Simulation summary

A 2D form of SnSSe (biaxial strain ε_∥ = +1.6%) was studied in PBEsol (remark: without LO-TO splitting), where its highest optical phonon frequency at Γ equals 316 cm⁻¹. MoReSe₄ (space group P-6m2, No. 187) was studied in LDA, where its D(E) averaged from about 0.2 eV below to about 0.2 eV above E_F equals 0.614 states/eV per atom. Within GW (G₀W₀@PBE), Cu2InAlO4 (space group P-3m1) (on the lattice of Cu2GaAlO4) is found to have a calculated energy band gap of 1.85 eV. Within rigid-ion Morse (force field), SnSi₃O₈ (space group C2, No. 5) (uniaxially strained by +3% along [010], zero transverse strain) is found to have a strain energy of 1.081 meV/atom and a tension-positive uniaxial stress of 0.763 GPa. Ge₃S₂Se (space group P-3m1, No. 164) was studied in MACE-MPA-0 (machine-learned potential), where its atomic volume equals 21.1 Å³/atom. Hf₂ZrSnO₈ (space group Pm, No. 6) was studied in r2SCAN (remark: doubtful), where its hole eff. mass (directional harmonic avg.) equals 1.892 m_e. InGaAlP3 (space group Cm) was studied in PBE, where its average of the 4 shortest interatomic distances from the P site equals 2.451 Å. Ru3Rh (space group P-6m2) was studied in r2SCAN, where its atomic volume equals 13.6 Å³/atom. Mo3Mn3Sn2 (space group Pm) was studied in MACE-MPA-0 (machine-learned potential), where its incompressibility equals 113 GPa. NbSnS₂Se₂ (space group P3m1, No. 156) (+0.8% (0001) biaxial strain) was studied in rev-vdW-DF2, where its unit-cell edge length a equals 3.626 Å, its cell length c equals 12.12 Å, its mass density equals 5.217 g/cm3, its ⟨d_NN⟩ equals 2.590 Å, its shortest S–neighbor distance in the first coordination shell equals 2.522 Å and its maximum first-shell S–neighbour separation r_max equals 2.586 Å. Within PET-MAD-S 1.6 (machine-learned potential), Ta2V3CN4 (space group I4/mmm) is found to have an incompressibility of 276 GPa. Within PBEsol, T′-Sm₂CuO₄ (space group I4/mmm, No. 139) is found to have a magnetization M of 1.40 μ_B/atom. Within PET-OMAD-S (machine-learned potential), Ga₃PAs₂ (space group Imm2, No. 44) is found to have a lowest optical phonon frequency at Γ (imaginary shown as negative) of 71.31 cm⁻¹. Within GW (G₀W₀@PBE), Al₂AsP (space group P3m1, No. 156) ((10-10)-plane biaxial strain: +3%, cell clamped out of plane) is found to have a calculated minimum direct energy gap of 2.244 eV. VSn₂ (space group P6₄22, No. 181) was studied in PBEsol, where its formation energy equals 0.06 eV atom⁻¹. Within PBE, Ho₂YCo₂Si₃ (space group Cmcm, No. 63) is found to have an atomic volume of 18.0 Å³/atom. AsSb (space group P4/mmm, No. 123) was studied in PBE (remark: doubtful), where its average band velocity magnitude at E_F equals 13.99 10⁵ m/s. When unstrained BaSe (NaCl type, Fm-3m) is measured, the band gap is 3.42 eV (single crystal, 2 K, indirect, X conduction band to Gamma valence band). Within rev-vdW-DF2, NaCl-type BaSe ((001)-plane biaxial strain: +2.4%, cell clamped out of plane) is found to have a calculated energy band gap of 1.87 eV. CuGaOSe (space group R3m, No. 160) was studied in MACE-MPA-0 (machine-learned potential) (remark: without LO-TO splitting), where its highest optical phonon frequency at Γ equals 301 cm⁻¹. Within rev-vdW-DF2, WMo₃Te₈ (space group Imm2, No. 44) ((010)-plane biaxial strain: +3%, cell clamped out of plane) is found to have a half-trace of the in-plane stress tensor (compression negative) of 4.174 GPa. Within LDA, V₂CoNiSi₂ (space group R3m, No. 160) is found to have a D(E) averaged from about 0.2 eV below to about 0.2 eV above E_F of 1.066 states/eV per atom and a highest spin magnetic moment among all atomic sites of 0.000 μB. Within rev-vdW-DF2, WMoS4 (space group P-6m2) (+2% biaxial strain in the (0001) plane, other dimensions held) is found to have a strain energy of 12.82 meV/atom and a half-trace of the in-plane stress tensor (compression negative) of 5.413 GPa. Ca₃MnO₄ (space group P4/mmm, No. 123) was studied in PBEsol (remark: not the ground state), where its formation energy equals -2.55 eV atom⁻¹. Within vdW-DF-C09, TiSi₄C₅ (space group I-4m2, No. 119) is found to have an atomic volume of 11.1 Å³/atom.